bare cubic TaN(100), distorted, N atom (bonded to 2 H and N, and to Ta of the surface; one of 2 alike) of intact adsorbed N2H4, coverage 0.65 per nm² by PBEsol ΔSCF on r²SCAN+rVV10 geometries (remark: its lab check passed, but had no case like this; the thin slab distorts; the surface is metastable, as it has a lower form; the slab is probably too thin, so it may be 0.4 eV off) => N 1s binding energy (referenced to the Fermi level, calibrated to one measured line) 401.76 eV, N 1s binding energy shift relative to the substrate peak 3.12 eV